{"compound": "alpha-Al2O3", "space_group": "R-3c", "system": "Sb on Al's site, net spin 1 μB at charge -3 and 0 μB at charge -4, in a metastable form at charge -4", "method": "DD-r²SCAN", "remark": "one charge is never the lowest (negative U); an unsure charge correction", "mass-weighted displacement ΔQ between charge states -3 and -4 [amu^½ Å]": 3.01, "largest single-atom relaxation between charge states -3 and -4 [angstrom]": 0.23}
{"compound": "m-hafnium(IV) oxide", "system": "interstitial H next to a Sr-on-Hf substitution (H_i–Sr_Hf), total magnetization (μB): 1 for q = -2, 0 for q = -3", "method": "HSE06", "remark": "one charge is never the lowest (negative U); the pair isn't bound at some charges", "mass-weighted displacement ΔQ between charge states -2 and -3 [amu^½ Å]": 4.96, "largest single-atom relaxation between charge states -2 and -3 [angstrom]": 0.67}
{"compound": "elemental silicon-I", "system": "substitutional Te impurity (TeSi), total magnetization (μB): 1 for q = +1, 0 for q = 0", "method": "r2SCAN", "mass-weighted displacement ΔQ between charge states +1 and 0 [amu^½ Å]": 0.28, "largest single-atom relaxation between charge states +1 and 0 [angstrom]": 0.02}
{"compound": "hexagonal gallium mononitride", "system": "Ag-on-Ga substitution (AgGa), total magnetization (μB): 2 for q = 0, 1 for q = -1", "method": "HISS", "mass-weighted displacement ΔQ between charge states 0 and -1 [amu^½ Å]": 1.43, "largest single-atom relaxation between charge states 0 and -1 [angstrom]": 0.07}
{"compound": "alpha-quartz SiO2", "space_group": "P3221", "system": "interstitial Ag, net spin 1 μB at charge +2 and 0 μB at charge +1", "method": "HISS", "mass-weighted displacement ΔQ between charge states +2 and +1 [amu^½ Å]": 2.66, "largest single-atom relaxation between charge states +2 and +1 [angstrom]": 0.19}
{"compound": "beta-trisilicon tetranitride", "system": "Ta-on-Si substitution (TaSi), total magnetization (μB): 0 for q = +1, 1 for q = 0", "method": "r2SCAN", "mass-weighted displacement ΔQ between charge states +1 and 0 [amu^½ Å]": 1.86, "largest single-atom relaxation between charge states +1 and 0 [angstrom]": 0.12}
{"compound": "diamond-cubic germanium", "space_group": "Fd-3m, cubic", "system": "substitutional Co impurity (CoGe), total magnetization (μB): 2 for q = -1, 3 for q = -2", "method": "r2SCAN", "remark": "depends on the cell's size; this level is far from its measurements", "mass-weighted displacement ΔQ between charge states -1 and -2 [amu^½ Å]": 1.04, "largest single-atom relaxation between charge states -1 and -2 [angstrom]": 0.03}
{"compound": "zinc-blende gallium monoarsenide", "system": "Ga vacancy (VGa), total magnetization (μB): 2 for q = -1, 1 for q = -2", "method": "HSE06", "mass-weighted displacement ΔQ between charge states -1 and -2 [amu^½ Å]": 3.05, "largest single-atom relaxation between charge states -1 and -2 [angstrom]": 0.12}
{"compound": "unsaturated As bond with As, Ga and In back-bonds, one each, near the interface of Al2O3 on As-terminated In0.5Ga0.5As(001)", "system": "In0.5Ga0.5As side of interface 2 with Al2O3 (lower In0.5Ga0.5As(001) face, As-terminated), distance 1.3 Å", "method": "HSE06", "remark": "one site in one model; a metastable level; the defect moves or rebonds away from this site; this method failed its lab check on Si and SiC; includes rebonding", "mass-weighted displacement ΔQ between charge states +1 and 0 [amu^½ Å]": 13.3}
{"compound": "an O vacancy near the interface of SiO2 on Si(001) (model 3)", "system": "5.6 Å into the amorphous SiO2 from interface 1, at a site bonded to 2 Si", "method": "HSE06", "remark": "one site in one model; a metastable level; not converged with the cell's size; this method missed its lab check; includes rebonding", "mass-weighted displacement ΔQ between charge states +2 and +1 [amu^½ Å]": 11.7}
{"compound": "4H-carborundum", "system": "interstitial Rh (Rh_i), total magnetization (μB): 2 for q = +1, 1 for q = 0, metastable minimum for q = +1", "method": "DD-r²SCAN", "mass-weighted displacement ΔQ between charge states +1 and 0 [amu^½ Å]": 3.80, "largest single-atom relaxation between charge states +1 and 0 [angstrom]": 0.53}
{"compound": "hexagonal La2O3", "space_group": "P-3m1", "system": "Y on La's site, net spin 1 μB at charge +1 and 0 μB at charge 0", "method": "DD-r²SCAN", "mass-weighted displacement ΔQ between charge states +1 and 0 [amu^½ Å]": 3.74, "largest single-atom relaxation between charge states +1 and 0 [angstrom]": 0.17}
{"compound": "beta-gallium sesquioxide", "space_group": "C2/m, monoclinic", "system": "Te-on-O substitution (TeO), O sublattice position coordinated by 3 Ga atoms, mean separation 1.91 Å, total spin magnetization 0 μB (charge state +6), 1 μB (charge state +5), metastable state of the +6 defect", "method": "DD-r²SCAN", "remark": "it has rearranged away from the named sites; the same atoms are lower as another defect; one charge is never the lowest (negative U); an unsure charge correction", "mass-weighted displacement ΔQ between charge states +6 and +5 [amu^½ Å]": 3.91, "largest single-atom relaxation between charge states +6 and +5 [angstrom]": 0.48}